Formula; Symmetry; System; Method; Remark; Result
wurtzite BeO; P63mc; B on Be's site next to F on O's site, charge 0, C1 symmetry, local vibrational mode: the only one; r2SCAN meta-GGA; may lie within the host's longitudinal optical band; "KE(defect B)/KE(mode) 0.47; fraction of the mode's kinetic energy on one O atom 1.46 Å from the defect B atom 0.22; fraction of the mode's kinetic energy on a Be atom 1.95 Å from the defect's B atom 0.04; fraction of the mode's kinetic energy on a Be atom 1.87 Å from the defect's B atom 0.04; fraction of the mode's kinetic energy on one O atom 1.60 Å from the defect B atom 0.02; angle of the mode eigenvector to the crystallographic c axis at the defect's boron atom 69 °"
hexagonal GaN; -; Al_Ga–Beᵢ pair, charge +2, Cs symmetry, local vibrational mode: the 10th highest of 10 found about its light atoms, in a phonon gap; r2SCAN meta-GGA; further local modes may be missing; "KE(defect Al)/KE(mode) 0.36; fraction of the mode's kinetic energy on one N atom 1.68 Å from the defect Be atom 0.04; fraction of the mode's kinetic energy on a Ga atom 2.60 Å from the defect's Be atom 0.04; kinetic energy distribution (KED) fraction for one gallium atom in the vicinity of the defect 0.03; fraction of the mode's kinetic energy on a Ga atom 2.26 Å from the defect's Be atom 0.02; angle of the mode eigenvector to the crystallographic c axis at the defect's aluminum atom 84 °"
cubic Y2O3; Ia-3; Si on Y's site next to interstitial O, charge -1, C1 symmetry, local vibrational mode: the 4th highest of 5 found about its light atoms; r2SCAN meta-GGA; -; "fraction of the mode's kinetic energy on one O atom 1.66 Å from the defect Si atom 0.39; fraction of the mode's kinetic energy on an O atom 1.65 Å from the defect's Si (larger fraction of 2 such atoms) 0.29; fractional contribution to the mode's kinetic energy from the smaller contributor of 2 oxygen atoms 1.65 Å from the defect's silicon 0.17; KE(defect Si)/KE(mode) 0.12"
monoclinic ZrO₂; -; N_O–Sr_Zr pair, charge +3, at a 3-fold site of O, C1 symmetry, local vibrational mode: the 2nd highest of 2, an asymmetric O-N-O stretch; r2SCAN meta-GGA; -; "KE(defect N)/KE(mode) 0.60; fraction of the mode's kinetic energy on an O atom 1.27 Å from the defect's N (larger fraction of 2 such atoms) 0.29; fractional contribution to the mode's kinetic energy from the smaller contributor of 2 oxygen atoms 1.27 Å from the defect's nitrogen 0.10"
2H-WS₂; P6₃/mmc; C_S–C_S pair, 2H polytype, at the measured lattice, charge -2, D3h symmetry, local vibrational mode: the highest of 5, shared by the defect's C and C, 2-fold degenerate; r2SCAN meta-GGA; -; "fractional contribution of one of the defect's two carbon atoms to the kinetic energy of the mode 0.52; modal KE fraction on the other defect C 0.43"
cubic Sc₂O₃; -; Al_Sc–N_O pair, charge +4, C1 symmetry, local vibrational mode: the 2nd highest of 6 found about its light atoms, an asymmetric O-N-O stretch; r2SCAN meta-GGA; -; "KE(defect N)/KE(mode) 0.59; fraction of the mode's kinetic energy on an O atom 1.33 Å from the defect's N (larger fraction of 2 such atoms) 0.20; fractional contribution to the mode's kinetic energy from the smaller contributor of 2 oxygen atoms 1.33 Å from the defect's nitrogen 0.17; angle of the mode eigenvector to a ⟨110⟩ axis at the defect's nitrogen atom 5 °"
hexagonal La2O3; P-3m1; Si on La's site next to interstitial H, charge 0, Cs symmetry, local vibrational mode: the 3rd highest of 7, shared by the defect's H and Si; r2SCAN meta-GGA; -; "KE(defect Si)/KE(mode) 0.35; proportion of the vibrational mode's kinetic energy carried by an O neighbour 1.65 Å away from the Si of the defect (greatest share of 3 such neighbours) 0.32; KE(defect H)/KE(mode) 0.20; fraction of the mode's kinetic energy on an O atom 1.65 Å from the defect's Si (2nd largest fraction among 3 such atoms) 0.05; proportion of the vibrational mode's kinetic energy carried by an O neighbour 1.65 Å away from the Si of the defect (3rd greatest share of 3 such neighbours) 0.05; angle of the mode eigenvector to the crystallographic c axis at the defect's silicon atom 86 °"
rutile SnO₂; -; Al_Sn–N_O pair, charge +4, C1 symmetry, local vibrational mode: the 2nd highest of 6 found about its light atoms, an asymmetric O-N-O stretch; r2SCAN meta-GGA; the defect has a further local mode, which wasn't calculated; "KE(defect N)/KE(mode) 0.66; fraction of the mode's kinetic energy on one O atom 1.27 Å from the defect N atom 0.24; fraction of the mode's kinetic energy on one O atom 1.26 Å from the defect N atom 0.08; angle of the mode eigenvector to the crystallographic c axis at the defect's nitrogen atom 44 °"
α-Al₂O₃; R-3c; C_O–Si_Al pair, charge 0, C1 symmetry, local vibrational mode: the only one, mainly a stretch of Si-C; r2SCAN meta-GGA; -; "KE(defect C)/KE(mode) 0.78; KE(defect Si)/KE(mode) 0.13; fraction of the mode's kinetic energy on one Al atom 1.92 Å from the defect C atom 0.02; angle of the mode eigenvector to the crystallographic c axis at the defect's carbon atom 54 °"
cubic diamond (C); -; As_C–Cᵢ pair, charge -1, Cs symmetry, local vibrational mode: the 4th highest of 5 found about its light atoms, mostly of atoms other than the defect's C; r2SCAN meta-GGA; the defect has a further local mode, which wasn't calculated; "proportion of the vibrational mode's kinetic energy localised on one carbon atom 1.38 Å from the defect's carbon 0.28; fraction of the mode's kinetic energy on a nearby C atom (largest contribution among 4 such atoms) 0.21; proportion of the vibrational mode's kinetic energy localised on one carbon atom 1.33 Å from the defect's carbon 0.12; fraction of the mode's kinetic energy on a nearby C atom (2nd largest contribution among 4 such atoms) 0.10; squared amplitude of the normalized mass-weighted eigenvector on a nearby C atom (3rd largest value among 4 such atoms) 0.08; fraction of the mode's kinetic energy on a nearby C atom (4th largest contribution among 4 such atoms) 0.04"
zinc-blende InP; -; Mg_In–P_In pair, charge 0, C1 symmetry, local vibrational mode: the 5th highest of 12 found about its light atoms, mostly of atoms other than the defect's P and Mg, in a phonon gap; r2SCAN meta-GGA; further local modes may be missing; "proportion of the vibrational mode's kinetic energy localised on one phosphorus atom 2.25 Å from the defect's phosphorus 0.30; proportion of the vibrational mode's kinetic energy localised on one phosphorus atom 2.31 Å from the defect's phosphorus 0.25; proportion of the vibrational mode's kinetic energy localised on one phosphorus atom 2.30 Å from the defect's phosphorus 0.13; KE(defect Mg)/KE(mode) 0.04; fraction of the mode's kinetic energy on a P atom 2.55 Å from the defect's Mg atom 0.03; fraction of the mode's kinetic energy on a P atom 2.51 Å from the defect's Mg atom (larger fraction of 2 such atoms) 0.03"
zinc-blende GaAs; -; Be_Ga–O_As pair, charge 0, C3v symmetry, local vibrational mode: the 3rd highest of 3, shared by the defect's O and Be; r2SCAN meta-GGA; -; "KE(defect Be)/KE(mode) 0.66; KE(defect O)/KE(mode) 0.16; proportion of the vibrational mode's kinetic energy carried by an As neighbour 2.21 Å away from the Be of the defect (greatest share of 3 such neighbours) 0.02; fraction of the mode's kinetic energy on an As atom 2.21 Å from the defect's Be (2nd largest fraction among 3 such atoms) 0.02; largest single-atom fractional contribution to the mode kinetic energy among the 3 Ga neighbors 2.02 Å away from the O of the defect 0.02; 2nd largest fractional contribution to the mode kinetic energy among the 3 Ga neighbours 2.02 Å away from the O of the defect 0.02"
diamond-cubic Ge; -; N_Ge–Fᵢ pair, at the measured lattice, charge 0, C1 but nearly Cs symmetry, local vibrational mode: the highest of 4, mainly a stretch of Ge-F; r2SCAN meta-GGA; the structure may be metastable in r2SCAN; "KE(defect F)/KE(mode) 0.76; fraction of the mode's kinetic energy on a Ge atom 1.79 Å from the defect's F atom 0.13; KE(defect N)/KE(mode) 0.11; angle of the mode eigenvector to a ⟨111⟩ axis at the defect's fluorine atom 11 °"
zinc-blende BAs; -; v_As–Hᵢ pair, charge +1, C3v symmetry, local vibrational mode: the highest of 3 found about its light atoms, mainly a stretch of B-H; r2SCAN meta-GGA; -; "KE(defect H)/KE(mode) 0.92; fraction of the mode's kinetic energy on a B atom 1.20 Å from the defect's H atom 0.08; angle of the mode eigenvector to a ⟨111⟩ axis at the defect's hydrogen atom 0 °"
monoclinic Ga₂O₃; -; Si_Ga–Ti_Ga pair, charge +1, at a 4-fold site of Ga and a 6-fold site of Ga, Cs symmetry, local vibrational mode: the highest of 4; r2SCAN meta-GGA; -; "KE(defect Si)/KE(mode) 0.41; fraction of the mode's kinetic energy on an O atom 1.65 Å from the defect's Si (larger fraction of 2 such atoms) 0.28; fractional contribution to the mode's kinetic energy from the smaller contributor of 2 oxygen atoms 1.65 Å from the defect's silicon 0.25"
HfO2; Pca21; Si on Hf's site next to a vacancy of O, charge +2, at a 3-fold site of O, C1 symmetry, local vibrational mode: the 2nd highest of 2, mainly a stretch of O-Si; r2SCAN meta-GGA; "the structure may be metastable in r2SCAN; may lie within the host's longitudinal optical band"; "fraction of the mode's kinetic energy on one O atom 1.67 Å from the defect Si atom 0.37; KE(defect Si)/KE(mode) 0.31; fraction of the mode's kinetic energy on one O atom 1.69 Å from the defect Si atom 0.05; fraction of the mode's kinetic energy on one O atom 1.70 Å from the defect Si atom 0.03"
zinc-blende SiGe; -; B_Ge–P_Ge pair, an ordered alloy, charge 0, Cs symmetry, local vibrational mode: the 6th highest of 10, mostly of atoms other than the defect's B and P, in a phonon gap; r2SCAN meta-GGA; -; "largest single-atom fractional contribution to the mode kinetic energy among the 3 Si neighbors 2.10 Å away from the B of the defect 0.37; fraction of the mode's kinetic energy on a Si atom 2.12 Å from the defect's B atom 0.10; fraction of the mode's kinetic energy on a Si atom 2.39 Å from the defect's P atom 0.07; fraction of the mode's kinetic energy on a Si atom 2.36 Å from the defect's P atom (larger fraction of 2 such atoms) 0.05; lower of the kinetic energy distribution (KED) fractions for the 2 silicon atoms 2.36 Å from the defect's phosphorus 0.05; 2nd largest fractional contribution to the mode kinetic energy among the 3 Si neighbours 2.10 Å away from the B of the defect 0.03"
wurtzite AlN; P63mc; Mg on Al's site next to interstitial H, charge 0, Cs symmetry, local vibrational mode: the 2nd highest of 3, a bend or wag of H across its bond to N; r2SCAN meta-GGA; -; "KE(defect H)/KE(mode) 0.88; angle of the mode eigenvector to the crystallographic c axis at the defect's hydrogen atom 25 °"